Calculated properties

According to r²SCAN, YRh<sub>3</sub>Sb (yttrium rhodium antimonide) in I4mm has an E<sub>f</sub> of -0.62 eV per atom.

At the r2SCAN+rVV10 level, SrZnSnSe<sub>4</sub> (strontium zinc tin selenide) in Fdd2 shows an E<sub>f</sub> of -1.10 eV per atom.

At the r²SCAN level, Sc4Se3S in Cmmm shows an E<sub>f</sub> of -1.89 eV per atom.

According to r²SCAN, intermetallic La<sub>3</sub>Rh<sub>7</sub>Pd<sub>2</sub> in R-3m has an E<sub>f</sub> of -0.60 eV per atom.

According to r2SCAN+rVV10, Sr3GaAlP4 in C2 has an E<sub>f</sub> of -1.12 eV per atom.

At the r²SCAN level, HfTiRe in Imma shows an E<sub>f</sub> of -0.38 eV per atom.

At the r²SCAN level, CaCu<sub>3</sub>S<sub>3</sub> (calcium copper sulfide) in R-3 shows an E<sub>f</sub> of -0.86 eV per atom.

At the r²SCAN level, ScTi<sub>2</sub>N<sub>2</sub> (scandium titanium nitride) in C2/m shows an E<sub>f</sub> of -1.69 eV per atom.

According to r²SCAN, CoPt4 in I4/mmm has an E<sub>f</sub> of -0.08 eV per atom.

According to r2SCAN+rVV10, Ag4SiO4 in P42/n has an E<sub>f</sub> of -1.13 eV per atom.

According to r²SCAN, CdGa2SnAs4 in I-42m has an E<sub>f</sub> of -0.30 eV per atom.

At the r²SCAN level, Heusler Ni<sub>2</sub>MnGe shows an E<sub>f</sub> of -0.29 eV per atom.

According to r2SCAN+rVV10, Mg in P4132 has an E<sub>f</sub> of 0.04 eV per atom.

At the r²SCAN level, Ga5As3Te3 in Pmm2 shows an E<sub>f</sub> of -0.41 eV per atom.

At the PBE0 level, Zr7Mo(P2O7)8 in P-1 shows an E<sub>f</sub> of -2.72 eV per atom.

According to r2SCAN+rVV10, La<sub>3</sub>SnTe<sub>2</sub> (lanthanum tin telluride) in C2/c has an E<sub>f</sub> of -1.60 eV per atom.

At the r²SCAN level, elpasolite Cs<sub>2</sub>LiLuCl<sub>6</sub> shows an E<sub>f</sub> of -2.44 eV per atom.

At the r²SCAN level, HoGa in Cmcm shows an E<sub>f</sub> of -0.75 eV per atom.

At the r²SCAN level, intermetallic NdPt<sub>4</sub>Hg in F-43m shows an E<sub>f</sub> of -0.83 eV per atom.

According to r2SCAN+rVV10, intermetallic Ba<sub>3</sub>Sn<sub>4</sub>Bi in Cmcm has an E<sub>f</sub> of -0.77 eV per atom.

At the r2SCAN+rVV10 level, YTe<sub>2</sub>S in Cmcm shows an E<sub>f</sub> of -1.29 eV per atom.

According to rev-vdW-DF2, RbSnF3 in R-3 has an E<sub>f</sub> of -2.60 eV per atom.

According to HSE, CuMg<sub>2</sub>InSe<sub>4</sub> (copper magnesium indium selenide) in Cm has an E<sub>f</sub> of -0.98 eV per atom.

According to r²SCAN, Pm<sub>2</sub>InTe (promethium indium telluride) in Cmcm has an E<sub>f</sub> of -1.19 eV per atom.